AcAgMo<sub>2</sub>O<sub>8</sub> (P-3m1); r²SCAN; Ag-site V<sub>zz</sub>: -0.95 ×10²¹ V/m²; electric field gradient asymmetry η at the silver nucleus: 0.00; Ac-site V<sub>zz</sub>: -38.1 ×10²¹ V/m²; electric field gradient asymmetry η at the actinium nucleus: 0.00; Mo-site V<sub>zz</sub>: 1.34 ×10²¹ V/m²; electric field gradient asymmetry η at the molybdenum nucleus: 0.00
Pd8In2P (P4/mmm); r²SCAN; In-site V<sub>zz</sub>: -0.11 ×10²¹ V/m²; electric field gradient asymmetry η at the indium nucleus: 0.00; absolute value of eQV_zz/h at the indium nucleus: 1.96 MHz; In NQR frequency ν<sub>NQR</sub> (highest line): 0.327 MHz; P-site V<sub>zz</sub>: -0.06 ×10²¹ V/m²; electric field gradient asymmetry η at the phosphorus nucleus: 0.00
ZnAt2O6 (P21); r²SCAN; Zn-site V<sub>zz</sub>: -3.19 ×10²¹ V/m²; electric field gradient asymmetry η at the zinc nucleus: 0.78; absolute value of eQV_zz/h at the zinc nucleus: 9.42 MHz; Zn NQR frequency ν<sub>NQR</sub> (highest line): 2.58 MHz
TiPd8Sb2 (Immm); r²SCAN; Ti-site V<sub>zz</sub>: -0.04 ×10²¹ V/m²; Sb-site V<sub>zz</sub>: -2.36 ×10²¹ V/m²; electric field gradient asymmetry η at the antimony nucleus: 0.26; absolute value of eQV_zz/h at the antimony nucleus: 31.0 MHz; Sb NQR frequency ν<sub>NQR</sub> (highest line): 9.17 MHz
yttrium manganese gallium carbide YMn₂Ga₂C (P4/mmm, no. 123); r²SCAN; Ga-site V<sub>zz</sub>: 0.15 ×10²¹ V/m²; electric field gradient asymmetry η at the gallium nucleus: 0.00; absolute value of eQV_zz/h at the gallium nucleus: 0.600 MHz; Ga NQR frequency ν<sub>NQR</sub> (highest line): 0.300 MHz; C-site V<sub>zz</sub>: 2.93 ×10²¹ V/m²; electric field gradient asymmetry η at the carbon nucleus: 0.00
La4MnSi3O13 (P63); r2SCAN+U; Mn-site V<sub>zz</sub>: -3.45 ×10²¹ V/m²; electric field gradient asymmetry η at the manganese nucleus: 0.00; absolute value of eQV_zz/h at the manganese nucleus: 27.5 MHz; Mn NQR frequency ν<sub>NQR</sub> (highest line): 8.26 MHz; Si-site V<sub>zz</sub>: 1.37 ×10²¹ V/m²; electric field gradient asymmetry η at the silicon nucleus: 0.92
YZr<sub>3</sub>N<sub>4</sub> (Pm-3m); r²SCAN; Y-site V<sub>zz</sub>: 0.00 ×10²¹ V/m²; Zr-site V<sub>zz</sub>: 0.39 ×10²¹ V/m²; electric field gradient asymmetry η at the zirconium nucleus: 0.00; absolute value of eQV_zz/h at the zirconium nucleus: 1.65 MHz; Zr NQR frequency ν<sub>NQR</sub> (highest line): 0.494 MHz
InSb (P4<sub>2</sub>/mnm); r2SCAN+rVV10; In-site V<sub>zz</sub>: 4.20 ×10²¹ V/m²; electric field gradient asymmetry η at the indium nucleus: 0.01; absolute value of eQV_zz/h at the indium nucleus: 78.4 MHz; In NQR frequency ν<sub>NQR</sub> (highest line): 13.1 MHz; Sb-site V<sub>zz</sub>: 0.59 ×10²¹ V/m²; electric field gradient asymmetry η at the antimony nucleus: 0.14
Tb2Co(SO4)2(TeO3)2 (P-1); r2SCAN+U; S-site V<sub>zz</sub>: 1.87 ×10²¹ V/m²; electric field gradient asymmetry η at the sulfur nucleus: 0.63; absolute value of eQV_zz/h at the sulfur nucleus: 3.14 MHz; S NQR frequency ν<sub>NQR</sub> (highest line): 1.67 MHz
C<sub>12</sub>H<sub>8</sub>CuN<sub>10</sub> (P2<sub>1</sub>/c); r2SCAN+rVV10; Cu-site V<sub>zz</sub>: -15.1 ×10²¹ V/m²; electric field gradient asymmetry η at the copper nucleus: 0.26; absolute value of eQV_zz/h at the copper nucleus: 80.3 MHz; Cu NQR frequency ν<sub>NQR</sub> (highest line): 40.6 MHz
ordered Ti<sub>3</sub>In<sub>0.25</sub>Ga<sub>0.75</sub> (Pmmm); r²SCAN; In-site V<sub>zz</sub>: -1.70 ×10²¹ V/m²; electric field gradient asymmetry η at the indium nucleus: 0.93; absolute value of eQV_zz/h at the indium nucleus: 31.7 MHz; In NQR frequency ν<sub>NQR</sub> (highest line): 4.90 MHz
C<sub>16</sub>H<sub>15</sub>FO<sub>4</sub> (P-1); r2SCAN+rVV10; F-site V<sub>zz</sub>: 27.0 ×10²¹ V/m²; electric field gradient asymmetry η at the fluorine nucleus: 0.23
Li<sub>2</sub>TlLaO<sub>4</sub> (I-42m); r²SCAN; La-site V<sub>zz</sub>: 6.07 ×10²¹ V/m²; electric field gradient asymmetry η at the lanthanum nucleus: 0.00; absolute value of eQV_zz/h at the lanthanum nucleus: 30.2 MHz; La NQR frequency ν<sub>NQR</sub> (highest line): 6.48 MHz; O-site V<sub>zz</sub>: 8.13 ×10²¹ V/m²; electric field gradient asymmetry η at the oxygen nucleus: 0.03
ordered CsYbSb<sub>0.5</sub>P<sub>0.5</sub> (P4mm); r2SCAN+rVV10; Sb-site V<sub>zz</sub>: 7.00 ×10²¹ V/m²; electric field gradient asymmetry η at the antimony nucleus: 0.00; absolute value of eQV_zz/h at the antimony nucleus: 91.9 MHz; Sb NQR frequency ν<sub>NQR</sub> (highest line): 27.6 MHz; P-site V<sub>zz</sub>: 1.26 ×10²¹ V/m²; electric field gradient asymmetry η at the phosphorus nucleus: 0.00
RhPdPt (P3m1); r²SCAN; Rh-site V<sub>zz</sub>: -0.37 ×10²¹ V/m²; electric field gradient asymmetry η at the rhodium nucleus: 0.00; Pd-site V<sub>zz</sub>: 2.18 ×10²¹ V/m²; electric field gradient asymmetry η at the palladium nucleus: 0.00; absolute value of eQV_zz/h at the palladium nucleus: 34.8 MHz; Pd NQR frequency ν<sub>NQR</sub> (highest line): 10.4 MHz
Y3Ni2PdIn3 (P-62m); r²SCAN; Y-site V<sub>zz</sub>: 1.71 ×10²¹ V/m²; electric field gradient asymmetry η at the yttrium nucleus: 0.88; Ni-site V<sub>zz</sub>: 7.41 ×10²¹ V/m²; electric field gradient asymmetry η at the nickel nucleus: 0.00; absolute value of eQV_zz/h at the nickel nucleus: 29.0 MHz; Ni NQR frequency ν<sub>NQR</sub> (highest line): 14.5 MHz